Computed values

| compound | case | method | remark | result |
|---|---|---|---|---|
| single rhodium atom on the (0001) face of magnesium | - | r2SCAN+rVV10 | - | shortest distance to an Mg atom at the most stable adsorption site 2.42 Å; adsorption height at the most stable site, measured from the clean surface's topmost atom 1.41 Å; absolute Hirshfeld spin moment of the adatom at its most stable site 0.00 Bohr magnetons |
| Mg at the Σ9 (114)[1-10] symmetric tilt grain boundary in fcc Cu | substituting for Cu 0.6 Å from the boundary plane, one solute atom per 1.08 nm² | r2SCAN | this method missed its lab check | segregation energy relative to a substitutional site in bulk Cu (negative = favorable segregation) 0.03 eV |